First-principles data

Ba2Pt5B4 (space group C2/m)
functional: DFT-r2SCAN
reflectance at a wavelength of 450 nm: 46 %
reflectance at a wavelength of 550 nm: 43 %
reflectance at a wavelength of 633 nm: 46 %
reflectance at a wavelength of 650 nm: 46 %

AgIn$_{8}$Bi$_{2}$ (space group C2/m, #12)
functional: DFT-r2SCAN
reflectance at a wavelength of 450 nm: 80 %
reflectance at a wavelength of 550 nm: 80 %
reflectance at a wavelength of 633 nm: 80 %
reflectance at a wavelength of 650 nm: 80 %

HfZrIn$_{2}$ (space group P4/mmm, #123)
functional: DFT-r2SCAN
reflectance at a wavelength of 450 nm: 45 %
reflectance at a wavelength of 550 nm: 47 %
reflectance at a wavelength of 633 nm: 48 %
reflectance at a wavelength of 650 nm: 49 %

HfRh$_{2}$Sn$_{2}$ (space group Pmmn, #59)
functional: DFT-r2SCAN
reflectance at a wavelength of 450 nm: 45 %
reflectance at a wavelength of 550 nm: 43 %
reflectance at a wavelength of 633 nm: 46 %
reflectance at a wavelength of 650 nm: 47 %

CrB-type NdGa
functional: DFT-r2SCAN
reflectance at a wavelength of 450 nm: 43 %
reflectance at a wavelength of 550 nm: 42 %
reflectance at a wavelength of 633 nm: 43 %
reflectance at a wavelength of 650 nm: 43 %

YbMg$_{2}$ (space group P6$_{3}$/mmc, #194)
functional: DFT-r2SCAN
reflectance at a wavelength of 450 nm: 65 %
reflectance at a wavelength of 550 nm: 72 %
reflectance at a wavelength of 633 nm: 84 %
reflectance at a wavelength of 650 nm: 85 %

CaY$_{5}$Ag$_{4}$ (space group P4/mmm, #123)
functional: DFT-r2SCAN
reflectance at a wavelength of 450 nm: 37 %
reflectance at a wavelength of 550 nm: 47 %
reflectance at a wavelength of 633 nm: 58 %
reflectance at a wavelength of 650 nm: 61 %

Y$_{4}$O (space group Pm-3m, #221)
functional: DFT-r2SCAN
reflectance at a wavelength of 450 nm: 48 %
reflectance at a wavelength of 550 nm: 49 %
reflectance at a wavelength of 633 nm: 50 %
reflectance at a wavelength of 650 nm: 50 %

Ta6RhSb (space group Pm-3)
functional: DFT-r2SCAN
reflectance at a wavelength of 450 nm: 56 %
reflectance at a wavelength of 550 nm: 64 %
reflectance at a wavelength of 633 nm: 67 %
reflectance at a wavelength of 650 nm: 67 %

NiPd$_{3}$Cu$_{12}$ (space group P4/mmm, #123)
functional: DFT-r2SCAN
reflectance at a wavelength of 450 nm: 57 %
reflectance at a wavelength of 550 nm: 62 %
reflectance at a wavelength of 633 nm: 66 %
reflectance at a wavelength of 650 nm: 66 %

Sr$_{2}$Pt$_{4}$BiSb$_{3}$ (space group P-4m2, #115)
functional: DFT-r2SCAN
reflectance at a wavelength of 450 nm: 32 %
reflectance at a wavelength of 550 nm: 53 %
reflectance at a wavelength of 633 nm: 54 %
reflectance at a wavelength of 650 nm: 54 %

BaPt (space group P63/mmc)
functional: DFT-r2SCAN
reflectance at a wavelength of 450 nm: 36 %
reflectance at a wavelength of 550 nm: 30 %
reflectance at a wavelength of 633 nm: 32 %
reflectance at a wavelength of 650 nm: 32 %

Sr$_{2}$Pd$_{3}$AuSn$_{4}$ (space group P-4m2, #115)
functional: DFT-r2SCAN
reflectance at a wavelength of 450 nm: 48 %
reflectance at a wavelength of 550 nm: 62 %
reflectance at a wavelength of 633 nm: 68 %
reflectance at a wavelength of 650 nm: 69 %

Y$_{4}$Cu$_{3}$Ag (space group Pmmm, #47)
functional: DFT-r2SCAN
reflectance at a wavelength of 450 nm: 34 %
reflectance at a wavelength of 550 nm: 38 %
reflectance at a wavelength of 633 nm: 49 %
reflectance at a wavelength of 650 nm: 53 %

La$_{6}$Mg$_{5}$Ag (space group Cmmm, #65)
functional: DFT-r2SCAN
reflectance at a wavelength of 450 nm: 55 %
reflectance at a wavelength of 550 nm: 54 %
reflectance at a wavelength of 633 nm: 63 %
reflectance at a wavelength of 650 nm: 63 %

Pt$_{5}$Ag (space group P4/mmm, #123)
functional: DFT-r2SCAN
reflectance at a wavelength of 450 nm: 68 %
reflectance at a wavelength of 550 nm: 73 %
reflectance at a wavelength of 633 nm: 76 %
reflectance at a wavelength of 650 nm: 76 %

BaMg$_{2}$Ag$_{2}$Sn$_{2}$ (space group R-3m, #166)
functional: DFT-r2SCAN
reflectance at a wavelength of 450 nm: 51 %
reflectance at a wavelength of 550 nm: 47 %
reflectance at a wavelength of 633 nm: 45 %
reflectance at a wavelength of 650 nm: 45 %

NpMn2 (space group Fd-3m)
functional: DFT-r2SCAN
reflectance at a wavelength of 450 nm: 53 %
reflectance at a wavelength of 550 nm: 62 %
reflectance at a wavelength of 633 nm: 72 %
reflectance at a wavelength of 650 nm: 71 %

TiPdPt14 (space group P4/mmm)
functional: DFT-r2SCAN
reflectance at a wavelength of 450 nm: 71 %
reflectance at a wavelength of 550 nm: 75 %
reflectance at a wavelength of 633 nm: 75 %
reflectance at a wavelength of 650 nm: 75 %

Y$_{2}$CoAl$_{4}$Si$_{2}$ (space group I4/mmm, #139)
functional: DFT-r2SCAN
reflectance at a wavelength of 450 nm: 44 %
reflectance at a wavelength of 550 nm: 45 %
reflectance at a wavelength of 633 nm: 46 %
reflectance at a wavelength of 650 nm: 46 %

Sr$_{2}$Pd$_{3}$Zn$_{4}$Al (space group P-4m2, #115)
functional: DFT-r2SCAN
reflectance at a wavelength of 450 nm: 57 %
reflectance at a wavelength of 550 nm: 68 %
reflectance at a wavelength of 633 nm: 70 %
reflectance at a wavelength of 650 nm: 71 %

RbPbBi (space group Imm2, #44)
functional: r²SCAN+rVV10
reflectance at a wavelength of 450 nm: 68 %
reflectance at a wavelength of 550 nm: 72 %
reflectance at a wavelength of 633 nm: 74 %
reflectance at a wavelength of 650 nm: 74 %

Y$_{4}$RhPd$_{2}$ (space group R-3m, #166)
functional: DFT-r2SCAN
reflectance at a wavelength of 450 nm: 39 %
reflectance at a wavelength of 550 nm: 45 %
reflectance at a wavelength of 633 nm: 53 %
reflectance at a wavelength of 650 nm: 54 %

Ba$_{3}$Pd$_{4}$P$_{4}$ (space group C2/m, #12)
functional: DFT-r2SCAN
reflectance at a wavelength of 450 nm: 29 %
reflectance at a wavelength of 550 nm: 33 %
reflectance at a wavelength of 633 nm: 38 %
reflectance at a wavelength of 650 nm: 38 %

Ag$_{3}$F (space group P2$_{1}$/m, #11)
functional: DFT-r2SCAN
reflectance at a wavelength of 450 nm: 27 %
reflectance at a wavelength of 550 nm: 57 %
reflectance at a wavelength of 633 nm: 64 %
reflectance at a wavelength of 650 nm: 65 %

Y2ScIn2 (space group Immm)
functional: DFT-r2SCAN
reflectance at a wavelength of 450 nm: 38 %
reflectance at a wavelength of 550 nm: 44 %
reflectance at a wavelength of 633 nm: 51 %
reflectance at a wavelength of 650 nm: 52 %

Mg$_{5}$Cu$_{6}$Zn (space group Immm, #71)
functional: DFT-r2SCAN
reflectance at a wavelength of 450 nm: 78 %
reflectance at a wavelength of 550 nm: 77 %
reflectance at a wavelength of 633 nm: 65 %
reflectance at a wavelength of 650 nm: 66 %

GdAu$_{2}$Zn$_{3}$ (space group P6/mmm, #191)
functional: DFT-r2SCAN
reflectance at a wavelength of 450 nm: 44 %
reflectance at a wavelength of 550 nm: 53 %
reflectance at a wavelength of 633 nm: 62 %
reflectance at a wavelength of 650 nm: 63 %

alpha-PdBi$_{2}$ (space group C2/m, #12)
functional: DFT-r2SCAN
reflectance at a wavelength of 450 nm: 65 %
reflectance at a wavelength of 550 nm: 65 %
reflectance at a wavelength of 633 nm: 65 %
reflectance at a wavelength of 650 nm: 65 %

Ca$_{2}$ZnGa (space group P4/mmm, #123)
functional: DFT-r2SCAN
reflectance at a wavelength of 450 nm: 56 %
reflectance at a wavelength of 550 nm: 54 %
reflectance at a wavelength of 633 nm: 62 %
reflectance at a wavelength of 650 nm: 62 %

Y$_{2}$PdCu$_{3}$Ge$_{4}$ (space group P-4m2, #115)
functional: DFT-r2SCAN
reflectance at a wavelength of 450 nm: 52 %
reflectance at a wavelength of 550 nm: 52 %
reflectance at a wavelength of 633 nm: 54 %
reflectance at a wavelength of 650 nm: 55 %

Mg$_{4}$Ir$_{7}$As$_{6}$ (space group Im-3m, #229)
functional: DFT-r2SCAN
reflectance at a wavelength of 450 nm: 40 %
reflectance at a wavelength of 550 nm: 49 %
reflectance at a wavelength of 633 nm: 50 %
reflectance at a wavelength of 650 nm: 49 %